| crystal | system | functional | remark | result |
|---|---|---|---|---|
| additional yttrium atom in an amorphous Si-rich SiN:H matrix with 13 atomic percent hydrogen | E_F = (E_VBM + E_CBM)/2 | DD-PBE0 on r2SCAN geometries | not checked against measurements; the glass is a bond-switching model | most stable charge state 1 e |
| amorphous multicomponent oxide with In, Ga and Zn cations in a mole ratio of 1:1:2 | O atom (neighbours Ga at 1.86 Å (which has 4 O), In at 2.09 Å (5 O), In at 2.19 Å (6 O); 2.49 Å from the defect) at interstitial H (charge -1; as H on metal; nearest metals Zn at 1.6 Å, In at 1.9 Å, Ga at 2.5 Å, Ga at 3.0 Å and Ga at 3.4 Å) | LAK on r2SCAN geometries | such values missed their lab check; a learned potential made the glass; usually not the lowest form at this charge; includes a lasting rearrangement of the glass | ¹⁷O NMR quadrupolar coupling parameter C_Q 4.79 MHz; electric field gradient asymmetry parameter 0.36 |
| hexagonal lanthanum oxide | substitutional Co on the La site, M_tot = 3 μ_B at q = -1, M_tot = 2 μ_B at q = -2, metastable state at q = -2 | HSE | it has rearranged away from the named sites; one vibration describes it poorly; such values missed their lab check | dimensionless Huang–Rhys coupling constant S for the defect relaxing in charge state -1 from its charge -2 geometry 45; effective phonon energy ħΩ in charge state -1, along the -1/-2 configuration coordinate 34 meV; effective phonon energy ħΩ in charge state -2, along the -1/-2 configuration coordinate 18 meV |
| diamond cubic silicon | Pt on a lattice site paired with Se on a lattice site, charge 0, spin 1, about C3v symmetry, nucleus: Pt with 3 Si at 2.31 to 2.32 Å and 1 Se at 2.50 Å, part of the defect and with the most spin | HSE | transition-metal guests' couplings missed their lab check; the ground state is unsure; sensitive to the k-mesh; much of the isotropic part may be the PAW potential's error; rough, as it's sensitive to the k-mesh; the orbital term is left out, and may be large | isotropic hyperfine interaction a_iso with platinum-195 -328 MHz |
| 4H-polytype SiC, (000-1) surface with bilayer steps, remaining dangling bonds terminated by H | reaction H(g) + CH3* → CH4(g) (abstraction by a radical) at a surface Si atom at a step's edge, H on an adjacent Si, 2.62 nm² surface cell | transition-state theory on ωB97M-V//r2SCAN+rVV10 | r2SCAN+rVV10 missed its lab check on barriers | log rate (base 10, s⁻¹ per free site) with the gas at 1 Torr as the initial state, at 1100 °C 1.4; log rate (base 10, s⁻¹ per free site) with the gas at 1 Torr as the initial state, at 1350 °C 2.1; log rate (base 10, s⁻¹ per free site) with the gas at 1 Torr as the initial state, at 1600 °C 2.6 |
| gaseous ScCl | name: scandium monochloride | binary-encounter-Bethe (BEB) theory on G0W0 levels//ωB97X-D3(BJ) | not checked against measurements; a ground state's spin is unsure; spin-contaminated | Maxwellian electron-impact ionization rate coefficient at T_e = 2 eV 1.3e-15 m³/s; Maxwellian electron-impact ionization rate coefficient at T_e = 3 eV 6.1e-15 m³/s; Maxwellian electron-impact ionization rate coefficient at T_e = 5 eV 2.4e-14 m³/s; Maxwellian electron-impact ionization rate coefficient at T_e = 10 eV 8.7e-14 m³/s |
| a single Cl adatom on monolayer 1T-SnS2 | - | r2SCAN+rVV10 | - | shortest distance to an S atom at the most stable adsorption site 2.38 Å; perpendicular height over the clean surface's highest atom, in the most favorable site 2.11 Å; Bader charge at the most stable site -0.30 e; unsigned Hirshfeld spin moment of the adatom in its ground-state adsorption site 0.47 μB |
| SiO2(101) (α-cristobalite, 4.9 single silanols/nm²) | band of the O-H stretch of hydrogen-bonded OH bonded to In and Si (one mode per cell) at the reacting site after the step In-O-H* + HfCl4 → In-O-HfCl3* + HCl (earlier: InMe3 binds at O-H and loses Me as CH4, then H2O replaces the grafted group's Me with OH, releasing CH4 (twice)), cell covering 1.6 square nanometres | rev-vdW-DF2 | the product may have lower forms | ⟨d⟩ of the stretching bonds 1.003 Å |